Simulation summary

gaseous GaH(NEtMe), name: (ethylmethylamido)hydridogallium / CCSD(T)//ωB97X-D3(BJ) (remark: not checked against measurements) / first vertical ionization energy 7.52 eV / adiabatic ionization energy 6.30 eV / VEA 0.78 eV / AEA 1.36 eV / anion vertical electron detachment energy (VEDE) 1.72 eV
gaseous Ru(OMe), name: methoxoruthenium / r2SCAN-D4//ωB97X-D3(BJ) (remark: not checked against measurements) / first vertical ionization energy 7.34 eV / adiabatic ionization energy 7.25 eV
gaseous SiCl3(SH), name: trichloro(sulfanyl)silane / ωB97M-V//ωB97X-D3(BJ) (remark: not checked against measurements) / first vertical ionization energy 10.47 eV / adiabatic ionization energy 10.00 eV / AEA 0.62 eV / anion vertical electron detachment energy (VEDE) 2.76 eV
gaseous HfCl4(PMe3), name: tetrachloro(trimethylphosphine)hafnium / B2GP-PLYP-D3(BJ)//ωB97X-D3(BJ) (remark: not checked against measurements) / first vertical ionization energy 9.41 eV / adiabatic ionization energy 8.48 eV / VEA 0.28 eV / AEA 0.74 eV / anion vertical electron detachment energy (VEDE) 1.42 eV
gaseous CoS2, name: cobalt disulfide / B2GP-PLYP-D3(BJ)//ωB97X-D3(BJ) (remark: not checked against measurements; a ground state's spin is unsure) / first vertical ionization energy 8.53 eV / adiabatic ionization energy (AIE) including structural rearrangement of the cation 6.97 eV / VEA 3.80 eV / AEA 3.83 eV / anion vertical electron detachment energy (VEDE) 3.93 eV
gaseous OMCTS, name: octamethylcyclotetrasiloxane / ωB97M-V//ωB97X-D3(BJ) / first vertical ionization energy 9.90 eV / adiabatic ionization energy 8.98 eV
gaseous SOCl2, name: thionyl chloride / PBE0-D3(BJ)//ωB97X-D3(BJ) (remark: not checked against measurements) / first vertical ionization energy 11.03 eV / adiabatic ionization energy 10.59 eV / VEA 0.57 eV / anion vertical electron detachment energy (VEDE) 4.44 eV
gaseous Hf(O)H2, name: dihydridooxohafnium / CCSD(T)//ωB97X-D3(BJ) (remark: not checked against measurements) / first vertical ionization energy 10.35 eV / adiabatic ionization energy (AIE) including structural rearrangement of the cation 7.46 eV / VEA 1.40 eV / AEA 1.49 eV / anion vertical electron detachment energy (VEDE) 1.55 eV
gaseous AlH(iBu), name: hydrido(isobutyl)aluminium / B2GP-PLYP-D3(BJ)//ωB97X-D3(BJ) (remark: not checked against measurements) / first vertical ionization energy 7.07 eV / VEA 0.51 eV / AEA 0.93 eV / anion vertical electron detachment energy (VEDE) 1.20 eV
gaseous AlMe2(dmae), name: (2-dimethylaminoethoxo)dimethylaluminium / B2GP-PLYP-D3(BJ)//ωB97X-D3(BJ) (remark: not checked against measurements) / first vertical ionization energy 8.56 eV / adiabatic ionization energy 7.94 eV
gaseous AsH(iPr), name: hydrido(isopropyl)arsenic / CCSD(T)//ωB97X-D3(BJ) (remark: not checked against measurements) / first vertical ionization energy 8.36 eV / adiabatic ionization energy (AIE) including structural rearrangement of the cation 7.84 eV / VEA 0.99 eV / AEA 1.09 eV / anion vertical electron detachment energy (VEDE) 1.07 eV
gaseous GeCl2(NCMe), name: (acetonitrile)dichlorogermanium / B2GP-PLYP-D3(BJ)//ωB97X-D3(BJ) (remark: not checked against measurements) / first vertical ionization energy 9.20 eV / adiabatic ionization energy 8.35 eV / adiabatic EA (anion relaxes to weakly associated fragments) 1.45 eV / E(neutral) − E(anion) at the optimised anion geometry (weakly bound fragments) 2.11 eV
gaseous RuCpH(CO)2, name: dicarbonyl(cyclopentadienyl)hydridoruthenium / ωB97M-V//ωB97X-D3(BJ) (remark: not checked against measurements) / first vertical ionization energy 8.37 eV / adiabatic ionization energy 7.73 eV
gaseous NiH2, name: nickel dihydride / CCSD(T)//ωB97X-D3(BJ) (remark: not checked against measurements; a ground state's spin is unsure) / first vertical ionization energy 9.74 eV / adiabatic ionization energy (AIE) including structural rearrangement of the cation 7.19 eV / VEA 1.46 eV / AEA 1.87 eV
gaseous BH(NEtMe), name: (ethylmethylamido)hydridoboron / B2GP-PLYP-D3(BJ)//ωB97X-D3(BJ) (remark: not checked against measurements) / first vertical ionization energy 7.41 eV / adiabatic ionization energy 6.15 eV
gaseous Zn(iBu), name: isobutylzinc / r2SCAN-D4//ωB97X-D3(BJ) (remark: not checked against measurements) / first vertical ionization energy 7.01 eV / adiabatic ionization energy 6.82 eV / VEA 0.60 eV / AEA 0.69 eV / anion vertical electron detachment energy (VEDE) 0.79 eV
gaseous LuBr3, name: lutetium tribromide / ωB97M-V//ωB97X-D3(BJ) (remark: not checked against measurements) / first vertical ionization energy 10.70 eV / adiabatic ionization energy 10.03 eV / VEA 1.44 eV / AEA 1.56 eV / anion vertical electron detachment energy (VEDE) 1.73 eV
gaseous ZnEt(NMe2), name: (dimethylamido)(ethyl)zinc / r2SCAN-D4//ωB97X-D3(BJ) (remark: not checked against measurements) / first vertical ionization energy 7.27 eV
gaseous MoO2H, name: hydridodioxomolybdenum / r2SCAN-D4//ωB97X-D3(BJ) (remark: not checked against measurements) / first vertical ionization energy 9.22 eV / adiabatic ionization energy (AIE) including structural rearrangement of the cation 8.32 eV / VEA 1.63 eV / AEA 2.13 eV / anion vertical electron detachment energy (VEDE) 2.76 eV
gaseous Sr(C5Me5)2, name: bis(pentamethylcyclopentadienyl)strontium / PBE0-D3(BJ)//ωB97X-D3(BJ) (remark: not checked against measurements) / first vertical ionization energy 6.38 eV / adiabatic ionization energy 6.30 eV / VEA 0.19 eV
gaseous IrCp(CO)(NH3), name: ammine(carbonyl)(cyclopentadienyl)iridium / ωB97M-V//ωB97X-D3(BJ) (remark: not checked against measurements) / first vertical ionization energy 6.21 eV / adiabatic ionization energy 6.01 eV / adiabatic EA (anion relaxes to weakly associated fragments) 0.33 eV / E(neutral) − E(anion) at the optimised anion geometry (weakly bound fragments) 1.97 eV
gaseous ReO2(OMe), name: methoxodioxorhenium / ωB97M-V//ωB97X-D3(BJ) (remark: not checked against measurements) / first vertical ionization energy 9.37 eV / adiabatic ionization energy 9.16 eV / VEA 1.08 eV / AEA 1.71 eV
gaseous SnH3Br, name: bromotrihydridotin / r2SCAN-D4//ωB97X-D3(BJ) (remark: not checked against measurements) / first vertical ionization energy 10.20 eV / adiabatic ionization energy 10.00 eV / AEA 0.85 eV / anion vertical electron detachment energy (VEDE) 2.24 eV
gaseous Ta(tBu)Cl4, name: (tert-butyl)tetrachlorotantalum / ωB97M-V//ωB97X-D3(BJ) (remark: not checked against measurements) / first vertical ionization energy 10.03 eV / adiabatic ionization energy 8.18 eV / VEA 2.04 eV / AEA 2.35 eV / anion vertical electron detachment energy (VEDE) 2.61 eV
gaseous ZrCl2Br, name: bromodichlorozirconium / r2SCAN-D4//ωB97X-D3(BJ) / first vertical ionization energy 7.92 eV
gaseous Y(SMe)3, name: tris(methanethiolato)yttrium / PBE0-D3(BJ)//ωB97X-D3(BJ) (remark: not checked against measurements) / first vertical ionization energy 8.29 eV / adiabatic ionization energy 7.81 eV / VEA 0.84 eV / AEA 0.97 eV / anion vertical electron detachment energy (VEDE) 1.14 eV
gaseous WO(OH), name: hydroxooxotungsten / PBE0-D3(BJ)//ωB97X-D3(BJ) (remark: not checked against measurements) / first vertical ionization energy 8.84 eV / adiabatic ionization energy 8.10 eV / VEA 1.21 eV
gaseous CFBr3, name: tribromofluoromethane / B2GP-PLYP-D3(BJ)//ωB97X-D3(BJ) / first vertical ionization energy 10.41 eV
gaseous BCl(NH2)2, name: diaminochloroborane / B2GP-PLYP-D3(BJ)//ωB97X-D3(BJ) / first vertical ionization energy 9.79 eV
gaseous RhClBr, name: bromochlororhodium / ωB97M-V//ωB97X-D3(BJ) (remark: not checked against measurements) / first vertical ionization energy 10.15 eV / VEA 3.33 eV / AEA 3.47 eV / anion vertical electron detachment energy (VEDE) 3.58 eV
gaseous NiCl2(NMe3), name: dichloro(trimethylamine)nickel / r2SCAN-D4//ωB97X-D3(BJ) (remark: not checked against measurements) / first vertical ionization energy 8.93 eV / adiabatic ionization energy (AIE) with the cation as a loose complex of fragments 8.56 eV / VEA 1.62 eV / AEA 1.73 eV / anion vertical electron detachment energy (VEDE) 1.92 eV
gaseous ZrH(NHMe)3, name: hydridotris(methylamido)zirconium / B2GP-PLYP-D3(BJ)//ωB97X-D3(BJ) (remark: not checked against measurements) / first vertical ionization energy 8.62 eV / adiabatic ionization energy 7.73 eV